Simulation summary

wurtzite aluminum nitride [P63mc], nearest-neighbor S_{N}–V_{N} pair, charge +1, spin 1/2, about C1 symmetry, nucleus: Al with 3 N at 1.87 to 1.89 Å, 3.12 Å from the atom with the most spin; HSE06 (remark: the isotropic part lacks core polarization); isotropic hyperfine parameter a for ²⁷Al 158 MHz; ²⁷Al anisotropic hyperfine constant b (A∥ = a + 2b) 13.5 MHz
α-alumina, nearest-neighbor Ga_{Al}–Zn_{Al} pair, charge 0, spin 1/2, about C1 symmetry, nucleus: Al with 6 O at 1.85 to 1.96 Å, 1.92 Å from the atom with the most spin; DD-PBE0 on HSE06 geometries (remark: HSE06, which gave the structure, may spread the hole too far; the isotropic part lacks core polarization); isotropic hyperfine parameter a for ²⁷Al -15.7 MHz; ²⁷Al anisotropic hyperfine constant b (A∥ = a + 2b) 0.95 MHz
wurtzite gallium nitride, nearest-neighbor Al_{Ga}–Li_{Ga} pair, charge 0, spin 1, about C1 symmetry, nucleus: Al with 4 N at 1.84 to 1.92 Å, part of the defect, 3.86 Å from the atom with the most spin; DD-PBE0 on HSE06 geometries (remark: the isotropic part lacks core polarization); isotropic hyperfine parameter a for ²⁷Al -1.68 MHz; ²⁷Al anisotropic hyperfine constant b (A∥ = a + 2b) 0.22 MHz
hexagonal lanthanum oxide, nearest-neighbor Al_{La}–H_{i} pair, charge 0, spin 1/2, about C1 symmetry, nucleus: Al with 4 O at 1.79 to 1.80 Å, part of the defect, 4.08 Å from the atom with the most spin; PBEsol on HSE06 geometries (remark: this charge is never the stable one; the cell is far too small for this state; the isotropic part lacks core polarization); isotropic hyperfine parameter a for ²⁷Al 12.4 MHz; ²⁷Al anisotropic hyperfine constant b (A∥ = a + 2b) 0.17 MHz